- Ta6PdPt in Pm-3: DFT (PBEsol) (remark: doubtful: the average over energy may be far from the value at the Fermi level itself, and can even change the other way) density of states within about 0.4 eV of the Fermi level 0.966 states/eV per atom
- V$_{5}$S$_{4}$ in I4/m: DFT-LDA density of states within about 0.4 eV of the Fermi level 0.661 states/eV per atom
- C16 Al$_{2}$Cu, Ti dopant on a Cu site (TiCu), 25% Ti: TM density of states within about 0.4 eV of the Fermi level 0.433 states/eV per atom
- TiNbS$_{4}$ in P2/m: optPBE-vdW density of states within about 0.4 eV of the Fermi level 0.487 states/eV per atom, energy of mixing from TiS2 and NbS2 in the P-3m1 structure 1.476 meV/atom
- La$_{2}$Y$_{4}$Sn$_{3}$O$_{2}$ in I4/mmm: HSE06 hybrid DFT (remark: doubtful: the average over energy may be far from the value at the Fermi level itself, and can even change the other way) density of states within about 0.4 eV of the Fermi level 0.461 states/eV per atom
- La2Ir4RhGe3 in C222, Pt substituting for Ir (site 1 of 3), 1 in 12: HSE06 hybrid DFT density of states within about 0.4 eV of the Fermi level 0.429 states/eV per atom
- Sr$_{2}$Mg$_{4}$Sn$_{3}$Bi in P$\bar{4}$m2, neutral Sn monovacancy (VSn) (5-fold site), 30-atom cell: HISS (remark: doubtful) density of states within about 0.4 eV of the Fermi level 0.247 states/eV per atom
- Ru$_{2}$B$_{3}$ in P6$_{3}$/mmc: DFT (PBEsol) density of states within about 0.4 eV of the Fermi level 0.216 states/eV per atom
- Ga$_{2}$Al$_{3}$N$_{4}$P in R3m: DFT (PBEsol) (remark: doubtful: it relaxed to a cell whose proportions differ from the given one's by over 8%) density of states within about 0.4 eV of the Fermi level 0.093 states/eV per atom
- MoSi$_{2}$ in Pnma, As dopant on a Si site (AsSi) (10-fold site), 1 in 16: HSE06 hybrid DFT density of states within about 0.4 eV of the Fermi level 0.093 states/eV per atom
- CoPt$_{3}$ in Pm$\bar{3}$m, Ta dopant on a Co site (TaCo), 1 in 8: r2SCAN meta-GGA (remark: doubtful) density of states within about 0.4 eV of the Fermi level 0.771 states/eV per atom, net spin moment of the cell 21.2 μB
- YB$_{6}$ in Pm$\bar{3}$m: optB88-vdW+U density of states within about 0.4 eV of the Fermi level 0.123 states/eV per atom
- Y$_{3}$ZrO in R$\bar{3}$m, Hf dopant on a Zr site (HfZr), 1 in 7: r2SCAN meta-GGA density of states within about 0.4 eV of the Fermi level 1.126 states/eV per atom
- LaYNi$_{4}$Sn$_{2}$ in P$\bar{6}$m2: DFT (PBEsol) density of states within about 0.4 eV of the Fermi level 0.694 states/eV per atom
- Ba$_{7}$Bi$_{3}$O$_{2}$ in I4/mmm: r2SCAN+SOC density of states within about 0.4 eV of the Fermi level 0.460 states/eV per atom
- Li$_{2}$ReO$_{3}$ in R$\bar{3}$c, Cr dopant on a Re site (CrRe), 1 in 8: r2SCAN meta-GGA density of states within about 0.4 eV of the Fermi level 0.166 states/eV per atom, spin polarisation near the Fermi level 75.14 %, net spin moment of the cell 22.99 μB
- W$_{2}$AlGe$_{3}$ in Amm2: DFT (PBEsol) density of states within about 0.4 eV of the Fermi level 0.329 states/eV per atom, shear modulus (Hill average) 139.7 GPa, Young's modulus (Hill average) 336.4 GPa, highest zone-centre vibration of the computed cell 360.0 cm⁻¹, energy of mixing from WGe2 and WAl2 in the I4/mmm structure -73.44 meV/atom, Poisson's ratio (Hill average) 0.204
- CaCo$_{6}$As$_{4}$ in P$\bar{6}$m2, Ir dopant on a Co site (IrCo) (11-fold site), 1 in 18: mBEEF density of states within about 0.4 eV of the Fermi level 0.644 states/eV per atom
- Nb$_{2}$FeB$_{2}$ in P4/mbm: r2SCAN meta-GGA density of states within about 0.4 eV of the Fermi level 0.385 states/eV per atom, spin polarisation near the Fermi level 16.13 %, largest spin moment on one atom 2.149 μB
- TiNi$_{2}$Al$_{5}$ in P2/m: DFT (PBEsol) density of states within about 0.4 eV of the Fermi level 0.609 states/eV per atom
- Co$_{2}$HfSi$_{2}$ in I4/mmm, Ir dopant on a Co site (IrCo), 1 in 10: optB86b-vdW density of states within about 0.4 eV of the Fermi level 0.535 states/eV per atom
- FeB in Cmcm, Bi substituting for Fe, 1 in 12: r2SCAN meta-GGA density of states within about 0.4 eV of the Fermi level 0.554 states/eV per atom, spin polarisation near the Fermi level -32.21 %, net spin moment of the cell 21.93 μB, largest spin moment on one atom 2.354 μB
- SrAg$_{2}$GaGe in I4mm, neutral Ge self-interstitial (Ge$_{i}$), 25-atom cell: BEEF-vdW density of states within about 0.4 eV of the Fermi level 0.339 states/eV per atom
- CaLa$_{2}$Zn in P4mm, neutral Zn monovacancy (VZn), 32-atom cell: DFT (PBEsol) density of states within about 0.4 eV of the Fermi level 1.173 states/eV per atom
- GeP in R$\bar{3}$m: r2SCAN+D3(BJ) density of states within about 0.4 eV of the Fermi level 0.046 states/eV per atom
- VWRh$_{6}$ in P$\bar{6}$m2, Nb dopant on a vanadium site (Nb$_{V}$), 1 in 6: GAM density of states within about 0.4 eV of the Fermi level 0.757 states/eV per atom
- MgMn2Pd5 in C2/m, Cd substituting for Pd (next to 2 Mg, 4 Mn and 6 Pd), 1 in 20: r2SCAN+rVV10 density of states within about 0.4 eV of the Fermi level 0.353 states/eV per atom, spin polarisation near the Fermi level 1.15 %, net spin moment of the cell 0.177 μB, largest spin moment on one atom 4.207 μB
- MnBiO$_{4}$ in Cmmm: OFR2 density of states within about 0.4 eV of the Fermi level 0.248 states/eV per atom, spin polarisation near the Fermi level 21.23 %, largest spin moment on one atom 3.107 μB
- W$_{3}$Cr$_{2}$N$_{5}$ in P$\bar{6}$m2, vanadium dopant on a W site (site 2 of 2), 1 in 12: r2SCAN+SOC density of states within about 0.4 eV of the Fermi level 0.697 states/eV per atom
- TaNbCu2Al2 in Amm2, neutral Cu-on-Al antisite (next to 2 Al, 4 Cu, 3 Nb and 3 Ta), 36-atom cell: DFT (PBEsol) density of states within about 0.4 eV of the Fermi level 0.763 states/eV per atom
- Co$_{2}$PdNiTe$_{6}$ in R3, neutral Te monovacancy (VTe) (site 2 of 2), 30-atom cell: r2SCAN meta-GGA (remark: doubtful: it relaxed to a cell whose proportions differ from the given one's by over 8%) density of states within about 0.4 eV of the Fermi level 0.630 states/eV per atom
- Zr$_{2}$TiSe$_{6}$ in C2/m: DFT-LDA density of states within about 0.4 eV of the Fermi level 0.248 states/eV per atom